First-principles data

hydroxylated m-HfO2(-111) slab with 2.3 singly coordinated and 2.3 bridge-bonded OH groups per nm² of surface, C atom (in C5H9O2; bonded to 2 O and C) of reacted tBuCOOH (split into C5H9O2 (on Hf) and H (on O)), coverage = 0.76/nm2
functional: PBEsol ΔSCF on r2SCAN+rVV10 geometries
remark: not checked against measurements; other products may be lower; less sure, as electrons probably drifted into a level that the hole pulls down
core-level C 1s binding-energy shift (relative to C bonded to 2 O and C in gaseous tBuCOOH): -1.13 eV

overlayer of nitrogen adatoms on the ZrSi2(021) slab terminated by Si (bulk axes c < a < b), surface cell area 0.92 nm²
functional: harmonic free energies on RPBE//rev-vdW-DF2
remark: not checked against measurements; rough, and ignores reactions
equilibrium coverage (200 °C, under 10 Pa of N2): 1.1 per nm²
equilibrium coverage (300 °C, under 10 Pa of N2): 1.1 per nm²
equilibrium coverage (400 °C, under 10 Pa of N2): 0.0 per nm²

sulfur at the coincidence-lattice interface between the (110) face of Mo and the (001) face of TiN, most energetically favourable site, 1 impurity atom per 0.84 nm², cell matching 12:10, misorientation 26.2°, strain on TiN -1.9%/-4.1%
functional: r2SCAN meta-GGA
remark: an idealized interface, with no sites tried inside the TiN
shortest S-Mo distance from the solute: 2.37 Å
shortest S-Ti distance from the solute: 2.52 Å
Bader charge of the S solute: -1.42 e
Voronoi volume of the S solute: 12.2 Å³

beta-Si3N4, antimony substitutional on nitrogen, charge -3, spin 1/2, on the N site with 3 Si at a mean 1.74 Å, about C1 symmetry, nucleus: Si with 3 N at 1.78 to 1.84 Å and 1 Sb at 2.49 Å, 2.49 Å from the atom with the most spin
functional: r2SCAN on HSE06 geometries
remark: this charge is never the stable one; the isotropic part lacks core polarization
isotropic ²⁹Si hyperfine coupling a: -91.2 MHz
axial ²⁹Si hyperfine coupling b (A∥ = a + 2b): -14.7 MHz

inward diffusion of N at the Rh(111) surface, 1.8 N atoms/nm², from its most stable site up to 2.15 Å deep to that 2.15 to 4.3 Å deep
functional: BEEF-vdW + harmonic transition-state theory on rescaled rev-vdW-DF2 geometries and vibrations
log10 of the rate constant in s⁻¹ (200 °C): -12.5
log10 of the rate constant in s⁻¹ (300 °C): -8.1
log10 of the rate constant in s⁻¹ (400 °C): -4.9

Al at the metal/ceramic-type coincidence boundary joining Cu(111) to the Si-terminated (111) face of 3C-SiC, 0.72 nm² of interface per solute atom, surface cell ratio 13:9, relative rotation 13.9°, residual SiC strain -1.4% / -1.4%
functional: RPBE
remark: not checked against measurements; an idealized interface, with no sites tried inside the SiC
segregation energy from a substitutional site in bulk Cu (negative if bound) (most stable site): 0.00 eV

Si (Fd-3m), interstitial N at the 30° Shockley partial, Burgers vector 1/6⟨112⟩, line along ⟨110⟩, glide plane (111), core structure: glide set, with its core atoms paired along the line, one defect per 15.4 Å of line
functional: HSE06 on r2SCAN geometries
remark: the same calculation in r2SCAN missed its lab check
binding energy to the dislocation (positive if they attract, Fermi level 0.16 eV above the valence band): 1.22 eV
binding energy to the dislocation (positive if they attract, Fermi level 1.11 eV above the valence band): 1.39 eV

gas-phase dissociative ionization e⁻ + SiH2(tBu) → SiH(tBu)⁺ + H + 2 e⁻
functional: ωB97M-V//ωB97X-D3(BJ)
remark: not checked against measurements
thermochemical threshold energy at 0 K: 10.55 eV

pristine (101) facet of anatase TiO2, surface Ti atom (bonded to 5 O, and to Cl of the adsorbate; 0.7 Å below the adsorbate-free surface's top heavy atom; one of 2 alike) beside reacted MoOCl4 (split into Cl3MoO (on O and Ti) and Cl (on Ti)), coverage = 0.86/nm2
functional: r2SCAN+rVV10
remark: other products may be lower
shortest bond length Ti-O: 1.82 Å
longest bond length Ti-O: 2.09 Å
bond length Ti-Cl (to the adsorbate): 2.57 Å

the gas-phase reaction SiH2(NEt2)2 → SiH(NEt2)2 + H
functional: a collision-limit estimate on ωB97M(2)//PBE0-D3(BJ)
remark: not checked against measurements
log10 of an upper bound on the high-pressure rate constant in s⁻¹ (200 °C): -26.3
log10 of an upper bound on the high-pressure rate constant in s⁻¹ (300 °C): -18.8
log10 of an upper bound on the high-pressure rate constant in s⁻¹ (400 °C): -13.5

elementary step Zn(C2H5)2F* + * → Zn(C2H5)F* + C2H5* on Mo(110)
functional: optB88-vdW//rev-vdW-DF2
remark: this method puts whole depositions too far uphill; a bond is so stretched that an adsorbate may be little more than its pieces
reaction energy (each species adsorbed separately): -0.52 eV

vapor-phase reaction of (acetylacetonato)(1,5-cyclooctadiene)rhodium with SiH2Cl2 yielding RhH(SiHCl2)(acac)(cod), acac: acetylacetonate, cod: 1,5-cyclooctadiene
functional: ωB97M-V//ωB97X-D3(BJ)
remark: this method missed its lab check on transition metals' reaction enthalpies
reaction enthalpy at 298 K: -29.2 kJ/mol
Gibbs energy of reaction at 100 °C and 1 bar: 36.4 kJ/mol
Gibbs energy of reaction at 200 °C and 1 bar: 54.8 kJ/mol
Gibbs energy of reaction at 300 °C and 1 bar: 73.1 kJ/mol
Gibbs energy of reaction at 400 °C and 1 bar: 91.3 kJ/mol

HfO2/SiO2/Si(110), Si dangling bond (backed by three Si, a centre of the Pb family) near the interface, top interface SiO2/Si(110), no. 1, 0.8 Å on the Si side
functional: HSE06 hybrid DFT
remark: one site in one model
net spin moment (charge state +1): 0.00 μB
length of the Si atom's shortest bond, to Si (charge state +1): 2.299 Å
intrinsic atomic orbital (IAO) charge of the Si atom (charge state +1): 0.12 e

O vacancy with added H near the amorphous SiO2/amorphous InGaZnO4 interface, z = 3.3 Å into amorphous InGaZnO4, with z = 0 at interface 1
functional: r2SCAN meta-GGA
remark: one site in one model; shallow levels aren't counted; the passivant doesn't stay bonded at the defect; includes a wider rearrangement of the stack; its depth differs with its charge
stable charge across the gap of amorphous InGaZnO4: 3 e

clean β-Ga2O3(010) slab, C atom (in C5HF6O2; bonded to O and 2 C) of reacted hexafluoroacetylacetone (enol) (split into C5HF6O2 (on Ga and O) and H (on O)), coverage = 0.73/nm2
functional: HSE06 ΔSCF on r2SCAN+rVV10 geometries
remark: its lab check passed, but had no case like this; the surface is metastable, as it has a lower form; other products may be lower; less sure, as electrons probably drifted into a level that the hole pulls down
core-level C 1s binding energy (from the vacuum level of the adsorbate-free surface, calibrated to one measured line): 293.80 eV

LuRhSn (P-62m, no. 189), r2SCAN-optimized geometry
functional: PBEsol + Boltzmann transport with a constant mean free path
remark: the same calculation in r2SCAN missed its lab check
apparent carrier density from the size of the mean Hall coefficient at 295 K: 1.98 ×10²² cm⁻³
Hall mobility at 295 K per nm of mean free path: 1.79 cm²/(V s)